Computed values

formula; system; functional; remark; result
amorphous InGaZnO4 of low density (5.24 g/cm³); "Ga atom (bonded to 4 O; 3.67 Å from the defect) at an O vacancy holding two H (charge 0; as two H on metals; the missing O was bonded to 2 Ga and 2 Zn; nearest metals Ga at 1.8 Å, Zn at 2.1 Å, Ga at 2.7 Å, Zn at 2.7 Å and Zn at 3.6 Å)"; r²SCAN; "such values missed their lab check; a learned potential made the glass; includes a lasting rearrangement of the glass"; "NQCC C_Q for Ga-71 -9.3 MHz; electric field gradient asymmetry parameter 0.54"
amorphous mixed oxide of indium, gallium and zinc in the atomic proportions 1:3:2; "Ga atom (bonded to 4 O; 2.39 Å from the defect) at interstitial H (charge -1; as H on metal; nearest metals Ga at 1.6 Å, Ga at 2.4 Å, Zn at 2.4 Å, Ga at 2.8 Å and Zn at 2.9 Å)"; HSE06 on r2SCAN geometries; "such values missed their lab check; a learned potential made the glass; usually not the lowest form at this charge; includes a lasting rearrangement of the glass"; NQCC C_Q for Ga-71 22.5 MHz